Within DD-PBE0 on HSE06 geometries, Os_In in bixbyite indium sesquioxide (space group Ia-3, cubic) (charge +1, spin 1, on the In site with 6 O at a mean 2.18 Å, about Ci symmetry) is found to have a summed spin population Σρ(In) of 0.06 electrons, a summed spin population Σρ(O) of 0.40 electrons and a summed spin population Σρ(Os) of 1.54 electrons.